Formula & System & Method & Remark & Result \\
\hline
uncovered (0001) face of ruthenium & band of the W-F stretch of F bonded to Ru and W (mixed with the skeletal bend at W bonded to five F and three Ru; the lower in wavenumber of 2 such; one mode per cell) at the reacting site before the step WF5* → WF4* + F* (earlier: WF6 dissociates at its bond to F), lateral cell size 1.0 nm² & r2SCAN+rVV10 & - & average length of the stretching bonds 2.023 Å; Cartesian IFC between the bonded atoms in the bond direction 7.6 eV/Å²; portion of the band attributable to the stated motion 30 % \\
otherwise hydrogen-terminated Si(110) surface & band of the symmetric C-H stretch of CH3 bonded to Si (mixed with the symmetric C-H stretch of CH3 bonded to Ga; one mode per cell) at the reacting site after the step Ga(CH3)3(g) → Ga(CH3)2* + CH3* (at two bonded surface atoms (bare Si and bare Si)), lateral cell size 1.3 nm² & rev-vdW-DF2 & the product may have lower forms & average length of the stretching bonds 1.103 Å \\
silylated α-cristobalite SiO2(101) (OSiMe3 coverage 2.4 nm⁻², OH coverage 2.4 nm⁻²) & band of the antisymmetric C-H stretch of CH3 bonded to Si (6 modes per cell) at the reacting site before the step O-H* + HfCl4 → O-HfCl3* + HCl, lateral cell size 1.6 nm² & DFT (PBEsol) & one of several forms of this termination & average length of the stretching bonds 1.103 Å \\
TiN(111):O (full layer at next-N sites) with H on 1 in 3 O & band of the symmetric C-H stretch of CH3 bonded to Si (3 modes per cell) at the reacting site after the step O-H* + SiMe3(NMe2) → O-SiMe3* + HNMe2, lateral cell size 0.9 nm² & r2SCAN+rVV10 & an idealized termination; the product may have lower forms & average length of the stretching bonds 1.094 Å; Cartesian IFC between the bonded atoms in the bond direction 30.0 eV/Å² \\
bare amorphous InGaZnO4 & band of the symmetric C-H stretch of CH3 bonded to Al (one mode per cell) at the reacting site after the step AlMe2* → AlMe* + Me* (earlier: AlMe3 monomer dissociates at its bond to Me), 1.2 nm² cell & rev-vdW-DF2 & one small patch, and a learned potential made the glass; the product may have lower forms & average length of the stretching bonds 1.103 Å \\
β-Si3N4(0001) with 6.0 NH2 and 6.0 NH per nm² & band of the symmetric N-H stretch of NH2 bonded to Hf (the lower in wavenumber of 2 such; one mode per cell) at the reacting site after the step N-HfCl2(NH2)* + NH3 → N-HfCl(NH2)2* + HCl (earlier: HfCl4 binds at N-H and loses Cl as HCl, then NH3 replaces the grafted group's Cl with NH2, releasing HCl), 1.5 nm² cell & r2SCAN+rVV10 & the product may have lower forms & average length of the stretching bonds 1.019 Å; Cartesian IFC between the bonded atoms in the bond direction 39.6 eV/Å² \\
amorphous HfO2 surface model (OH coverage = 6.7 nm⁻²) & band of the Hf-Cl stretch of Cl bonded to Hf (the lower in wavenumber of 2 such; one mode per cell) at the reacting site after the step O-HfCl3* + H2O → O-HfCl2(OH)* + HCl (earlier: HfCl4 binds at O-H and loses Cl as HCl), lateral cell size 1.2 nm² & rev-vdW-DF2 & one small patch, and a learned potential made the glass; the product may have lower forms & average length of the stretching bonds 2.435 Å \\
Ge(100)-(2×1), with one H on each dimer atom & band of the N-C stretch of CH2 bonded to C and N (mixed with the C-C stretch of CH3 bonded to C; the lower in wavenumber of 2 such; one mode per cell) at the reacting site after the step Ge-H* + Hf(NEtMe)4 → Ge-NEtMe* + HfH(NEtMe)3, 1.3 nm² cell & r2SCAN+rVV10 & the product may have lower forms & average length of the stretching bonds 1.460 Å; Cartesian IFC between the bonded atoms in the bond direction 18.3 eV/Å²; portion of the band attributable to the stated motion 33 % \\
hydroxylated α-Al2O3(0001), with 15.3 bridging OH per nm² & band of the symmetric C-H stretch of CH3 bonded to C (mixed with the antisymmetric C-H stretch of CH2 bonded to two C; one mode per cell) at the reacting site after the step O-H* + Ru(EtCp)2 → O-Ru(EtCp)* + EtCpH, 1.4 nm² cell & DFT (PBEsol) & the product may have lower forms & average length of the stretching bonds 1.104 Å \\
AlN(10-10), with one F on each top Al and one H on each top N & band of the antisymmetric Al-N stretch of NH bonded to three Al (7 modes per cell), 0.9 nm² cell & r2SCAN+rVV10 & - & average length of the stretching bonds 1.887 Å; Cartesian IFC between the bonded atoms in the bond direction 9.6 eV/Å² \\
W(110) covered by half a monolayer of O in 3-fold hollow sites with (2×1) periodicity & band of the W-O stretch of O bonded to Hf and three W (mixed with the Hf-O stretch of O bonded to Hf and three W; Hf-O stretch of O bonded to Hf and two W; the highest in wavenumber of 3 such; one mode per cell) at the reacting site after the step HfCl4 → HfCl3* + Cl*, lateral cell size 1.1 nm² & rev-vdW-DF2 & the product may have lower forms & average length of the stretching bonds 2.124 Å \\